harmonic transition-state theory on optB88-vdW//rev-vdW-DF2 predicts that the reaction of adsorbed cyclo[CH(O)CH2CHCHCHCH2CH2CH] with adsorbed O to adsorbed cyclo[CH(O)CH2CHCHCHCHCH2CH] and OH on Cu(111) (remark: the same calculation in rev-vdW-DF2 missed its lab check on barriers) has a base-10 logarithm of the per-site forward rate constant in s⁻¹ at 200 °C and unit coverages of 8.1, a base-10 logarithm of the per-site forward rate constant in s⁻¹ at 300 °C and unit coverages of 9.0, a base-10 logarithm of the per-site forward rate constant in s⁻¹ at 400 °C and unit coverages of 9.6 and a log10 of the reverse rate constant in s⁻¹ at 300 °C, per site at unit coverages of 4.6.

harmonic transition-state theory on optB88-vdW//rev-vdW-DF2 predicts that c-C5H5(a) → c-[CCHCHCHCH](a) + H(a) on Ru(0001) (remark: the same calculation in rev-vdW-DF2 missed its lab check on barriers) has a log₁₀ of the forward rate constant kf (s⁻¹) at 200 °C of 4.3, a log₁₀ of the forward rate constant kf (s⁻¹) at 300 °C of 5.9, a log₁₀ of the forward rate constant kf (s⁻¹) at 400 °C of 7.0 and a log10 of the reverse rate constant in s⁻¹ at 300 °C, per site at unit coverages of 8.6.

harmonic transition-state theory on rev-vdW-DF2 gives the elementary step SiH2F* + * → SiHF* + H* on Mo(321) (remark: this method missed its lab check on barriers) a log₁₀ of the forward rate constant kf (s⁻¹) at 200 °C of 12.9, a log₁₀ of the forward rate constant kf (s⁻¹) at 300 °C of 13.0, a log₁₀ of the forward rate constant kf (s⁻¹) at 400 °C of 13.1 and a log10 of the reverse rate constant in s⁻¹ at 300 °C, per site at unit coverages of 9.3.

harmonic transition-state theory on rev-vdW-DF2 gives the elementary reaction Si2H6* → SiH3SiH2* + H* on the Si-terminated (111) surface of C54-phase TiSi2 at a preadsorbed Cl coverage of 10.3 nm⁻² (supercell area of 1.36 nm²) (remark: this method missed its lab check on clean surfaces' barriers; the surface itself rearranges; the layer rearranges into a lower form than its reference; an adsorbed state may be short-lived; it may split as it lands; the layer has a lower arrangement that the search missed; the barrier may be too high, as the path starts above the reactants' lowest state; counts from the reactant's rearranged layer; the top may be too high, as its layer is in a higher form than the reactant's; may include a further rebuilding of the surface) a log₁₀ of the forward rate constant kf (s⁻¹) at 200 °C of -3.9, a log₁₀ of the forward rate constant kf (s⁻¹) at 300 °C of -1.2 and a log₁₀ of the forward rate constant kf (s⁻¹) at 400 °C of 0.7.